CsAsS2O8 (P1); HSE; theoretical E_g^dir: 6.08 eV